Calculated properties

We ran PBEsol on Cs2NaAsCl6 (space group Fm-3m) and found that its average volume per atom is 28.4 Å^3/atom.

We ran MACE-MPA-0 (machine-learned potential) on LaCoNiAs2 (space group I-4m2) (-3% uniaxial strain along [001]) (remark: without LO-TO splitting) and found that its highest optical phonon frequency at Γ is 231 cm^-1.

When Zn3Se2Te (space group C222) is calculated with r2SCAN, the unit cell dimension a is 5.823 Å, the b lattice parameter is 17.45 Å, the unit cell dimension c is 5.812 Å, the D_calc is 5.419 g/cc and the avg. NN distance r_NN is 2.494 Å.

We ran r2SCAN on TaIrCu4 (space group F-43m) and found that its unit cell dimension a is 6.704 Å, its D_calc is 13.83 g/cc and its avg. NN distance r_NN is 2.502 Å.

When LiIrSe2 (space group R-3m) (+3% biaxial strain in the (11-20) plane, other dimensions held) is calculated with LDA, the calculated band gap is 0.57 eV.

We ran HSE06 on InAl3P3As (space group Pmm2) (+0.75% biaxial strain in the (001) plane) and found that its calculated band gap is 2.15 eV.

We ran HSE06 on Ta2VB4 (space group Immm) and found that its bulk modulus B is 305 GPa.

We ran r2SCAN on B7NP6 (space group I-4m2) (-2.4% uniaxial strain along [001]) and found that its calculated band gap is 0.68 eV.

We ran LAK on SrAl2C2 (space group P-3m1) (+1% biaxial strain in the (0001) plane) and found that its calculated band gap is 0.88 eV.

We ran rVV10 on Nb3MoS8 (space group R3m) (-1.5% biaxial strain in the (0001) plane) and found that its unit cell dimension a is 6.580 Å, its unit cell dimension c is 18.33 Å, its D_calc is 4.575 g/cc, its avg. NN distance r_NN is 2.460 Å, its shortest Nb–X distance (X in the first shell) is 2.470 Å and its longest Nb–X distance (X = first-shell neighbor) is 2.490 Å.

When ordered Hf0.5Ti0.5O2 (space group I-4m2) is calculated with MS-PBEl, the average volume per atom is 12.9 Å^3/atom.

We ran PBEsol on HfSnS4 (space group I-4) (remark: without LO-TO splitting) and found that its highest optical phonon frequency at Γ is 376 cm^-1.

When BaMg2SeS2 (space group Immm) (-3% uniaxial strain along [001]) is calculated with PBEsol, the average volume per atom is 23.2 Å^3/atom.

When LiYTe2 (space group P-3m1) is calculated with sX-LDA, the calculated minimum vertical band gap is 2.135 eV.

When CaTe (space group P63/mmc) (at 1.5 GPa) is calculated with PBEsol (remark: without LO-TO splitting), the highest optical phonon frequency at Γ is 260 cm^-1.

When SrIrZnGa (space group R3m) is calculated with PET-OMat-S (machine-learned potential), the Voigt–Reuss–Hill shear modulus is 22.71 GPa, the modulus of elasticity (Hill average) is 60.48 GPa, the single-crystal elastic constant C11 is 122.3 GPa, the single-crystal elastic constant C12 is 71.62 GPa, the single-crystal elastic constant C13 is 24.79 GPa and the single-crystal elastic constant C33 is 82.03 GPa.

We ran PBEsol on PbTi2SnO6 (space group R3m) and found that its static dielectric constant κ is 133.6.

We ran PBEsol+DMFT on Ta2TiCN2 (space group Ama2) and found that its largest screened d-shell local moment in the paramagnetic phase is 0.075 μB, its maximum short-time (τ = 0) d-shell moment is 1.431 μB and its quasiparticle mass enhancement is 1.035.

We ran PBEsol on AlVO4 (space group Cmcm) and found that its transverse acoustic velocity v_T in polycrystalline form is 4.390 km/s and its Debye temperature from elastic constants is 656.2 K.

We ran r2SCAN+D3(BJ)-ATM on Ag2GeTeO6 (space group R3) and found that its average volume per atom is 12.8 Å^3/atom.

We ran HSE06 on W2TiSi2C5 (space group R3m) and found that its ΔE_f is 0.22 eV/atom.

We ran AM05 on Si3GeC4 (space group P-43m) and found that its SiC–GeC mixing energy (F-43m endmembers as reference) is 5.755 meV per atom.

We ran MACE-MPA-0 (machine-learned potential) on L12 FePt3 (space group Pm-3m) (+1.5% uniaxial strain along [110]) (remark: not the ground state; without LO-TO splitting) and found that its highest optical phonon frequency at Γ is 183 cm^-1.

When SrPdF6 (space group Fm-3m) is calculated with PBEsol, the calculated band gap is 2.14 eV.

We ran PET-OMat-S (machine-learned potential) on V3Fe (space group Pm-3n) (-2.25% biaxial strain in the (001) plane, other dimensions held) and found that its ΔE vs. the undeformed cell is 21.99 meV per atom and its ⟨σ_∥⟩ (tension positive) is -13.17 GPa.

When Al3Ni2 (space group Immm) (+2% biaxial strain in the (100) plane) is calculated with r2SCAN (remark: without LO-TO splitting), the highest optical phonon frequency at Γ is 345 cm^-1.

When Ti2CoPb (space group F-43m) (on the lattice of Ti2CoAl) is calculated with PBEsol+DMFT, the largest screened d-shell local moment in the paramagnetic phase is 1.189 μB and the maximum short-time (τ = 0) d-shell moment is 1.963 μB.

When LaSc2Ga3 (space group P4/mmm) (-0.8% biaxial strain in the (001) plane) is calculated with r2SCAN+D3(BJ)-ATM, the electronic density of states near the Fermi level (within about 0.2 eV) is 0.443 states/eV per atom, the ΔE vs. the undeformed cell is 0.868 meV per atom and the ⟨σ_∥⟩ (tension positive) is -0.877 GPa.

We ran LDA on PdIn2 (space group I4/mcm) (remark: doubtful) and found that its electronic density of states near the Fermi level (within about 0.2 eV) is 0.380 states/eV per atom.

When Zr3Te2 (space group I4/mmm) is calculated with HSE06+D3(BJ), the electronic density of states near the Fermi level (within about 0.4 eV) is 0.398 states/eV per atom.

When Rh2AgZn3 (space group Cmmm) is calculated with SevenNet-l3i5 (machine-learned potential), the ΔE_f is -0.34 eV/atom.

When NbIrZn (space group Cmcm) is calculated with PBEsol, the aggregate compressional wave velocity V_P is 5.040 km/s, the transverse acoustic velocity v_T in polycrystalline form is 2.446 km/s and the Debye temperature from elastic constants is 328.4 K.